RPBE predicts that diffusion of the Si vacancy along the coincidence interface of B20 CoSi(001) with TiN(001) (lattices matched 4:9 by surface cells, in-plane rotation 0°, TiN lattice strained to fit by -2.4% and -2.4%) (remark: the same calculation in r2SCAN missed its lab check; an idealized interface; not relaxed in its magnetic state; the interface was relaxed in a higher electronic state) has a segregation energy from the same defect in bulk CoSi (negative if bound) of -1.07 eV.